Computed values

GaN, complex of S replacing N and a N self-interstitial, charge-state-specific ground-state geometry by DD-r2SCAN (remark: the pair may not be bound; not checked against measurements) -> transition level ε(+1/0) measured from the VBM 1.30 eV, pressure coefficient of the (+1/0) charge transition level with respect to the valence band edge -2 meV/GPa, rate of change with pressure of EC − ET for the (+1/0) level 39 meV/GPa
AlN, complex of Li replacing Al and Zn replacing Al, charge-state-specific ground-state geometry by HSE06 hybrid DFT (remark: the pair may not be bound; not checked against measurements) -> transition level ε(-1/-2) measured from the VBM 1.65 eV, pressure coefficient of the (-1/-2) charge transition level with respect to the valence band edge 0 meV/GPa, rate of change with pressure of EC − ET for the (-1/-2) level 44 meV/GPa
alpha-Al₂O₃, complex of Hf replacing Al and an interstitial H atom, charge-state-specific ground-state geometry by r2SCAN meta-GGA (remark: not checked against measurements) -> transition level ε(0/-1) measured from the VBM 6.77 eV, pressure coefficient of the (0/-1) charge transition level with respect to the valence band edge 15 meV/GPa, rate of change with pressure of EC − ET for the (0/-1) level 34 meV/GPa
ZrSiO4 (space group I41/amd), Pt on Si's site by DD-RSH-CAM (remark: spin-orbit coupling matters here, and is left out; less sure for a partly filled d or f shell) -> transition level ε(+2/+1) measured from the VBM 1.62 eV, transition level ε(+2/+1) measured down from the CBM 6.37 eV, transition level ε(+1/0) measured from the VBM 2.32 eV, transition level ε(+1/0) measured down from the CBM 5.68 eV, transition level ε(0/-1) measured from the VBM 3.87 eV, transition level ε(0/-1) measured down from the CBM 4.12 eV
anatase TiO2 (space group I41/amd), Cr on Ti's site, net spin 1 μB at charge +3 and 2 μB at charge +2 by r2SCAN meta-GGA (remark: the same atoms are lower as another defect; the spin is unsure; the host itself traps this carrier about as well; this method missed its lab check) -> transition level ε(+3/+2) measured from the VBM 0.49 eV, transition level ε(+3/+2) measured down from the CBM 2.03 eV
α-quartz SiO₂, complex of N replacing O and Sn replacing Si, charge-state-specific ground-state geometry by DD-r2SCAN (remark: its two charges lie on unlike sites or axes; not checked against measurements) -> transition level ε(0/-1) measured from the VBM 5.53 eV, pressure coefficient of the (0/-1) charge transition level with respect to the valence band edge 14 meV/GPa, rate of change with pressure of EC − ET for the (0/-1) level 115 meV/GPa
ZnSe, Sn replacing Zn, net spin moment: 1 μB for charge +1, 0 μB for charge 0 by r2SCAN meta-GGA (remark: this method missed its lab check) -> transition level ε(+1/0) measured from the VBM 1.12 eV, transition level ε(+1/0) measured down from the CBM 0.75 eV
HfZrO₄ (space group P1̄, No. 2), Ag replacing Zr, chemically ordered alloy by HSE06 hybrid DFT (remark: less sure for a partly filled d or f shell; the host's gap may be too narrow) -> transition level ε(+1/-1) measured from the VBM 1.33 eV, transition level ε(+1/-1) measured down from the CBM 4.12 eV, transition level ε(-1/-2) measured from the VBM 2.08 eV, transition level ε(-1/-2) measured down from the CBM 3.36 eV, transition level ε(-2/-3) measured from the VBM 2.98 eV, transition level ε(-2/-3) measured down from the CBM 2.47 eV